First-principles data

Within r2SCAN+rVV10+SOC, S on Se's site beside a vacancy of Se in the same plane in free-standing monolayer 2H-WSe2 (remark: such values missed their lab check) is found to have an ε(0/1−) − Ev of 1.27 eV, an Ec − ε(0/1−) of 0.14 eV and a defect level ε(0/-1) with respect to the vacuum level of -3.82 eV.
Within DFT (r2SCAN), B on C's site next to Sn on C's site in C in Fd-3m (in its lowest form at each charge) is found to have an ε(1+/0) − Ev of 0.78 eV, a dε(+1/0)/dP, referenced to the VBM of 5 meV/GPa and a ∂(E_CBM − ε(+1/0))/∂P of 1 meV/GPa.
Within DFT (r2SCAN), Fe in an interstitial position in wurtzite gallium nitride in P6_3mc (spin-polarized, total moment 4 μB at charge state +2 and 3 μB at charge state +1) (remark: this method missed its lab check) is found to have an ε(2+/1+) − Ev of 1.20 eV and an Ec − ε(2+/1+) of 1.16 eV.
Within rev-vdW-DF2, an adatom of Sn on free-standing monolayer 1T-HfS2 (remark: a carrier spreads over the cell; such values missed their lab check) is found to have an ε(2+/1+) − Ev of 0.60 eV, an Ec − ε(2+/1+) of 0.63 eV, a defect level ε(+2/+1) with respect to the vacuum level of -5.92 eV, an ε(1+/0) − Ev of 0.96 eV, an Ec − ε(1+/0) of 0.26 eV and a defect level ε(+1/0) with respect to the vacuum level of -5.56 eV.
Within hybrid DFT (HSE06), Pt on Al's site in Ga7AlAs8 in F-43m (an ordered alloy) (remark: spin-orbit coupling matters here, and is left out; less sure for a partly filled d or f shell; a charge may not be stable) is found to have an ε(1−/2−) − Ev of 1.30 eV and an Ec − ε(1−/2−) of 0.19 eV.
Within PBEsol on r2SCAN geometries, an added Ni atom in a-SiCN:H (H content 39 at.%) (average of the lowest-energy sites of the cells) (remark: not checked against measurements; the glass is a bond-switching model; this method may prefer other sites) is found to have an ε(2+/1+) − Ev of 0.00 eV.
Within DD-r2SCAN, a Re substitutional in diamond-cubic germanium (global-minimum configuration found for each charge state) is found to have an ε(0/1−) − Ev of 0.06 eV, a dε(0/-1)/dP, referenced to the VBM of -4 meV/GPa and a ∂(E_CBM − ε(0/-1))/∂P of 52 meV/GPa.
A N–Mg defect pair (N_O–Mg_Al) in rhombohedral perovskite lanthanum aluminate (global-minimum configuration found for each charge state) was studied in hybrid DFT (HSE06) (remark: not checked against measurements), where its ε(4+/3+) − Ev equals 0.14 eV.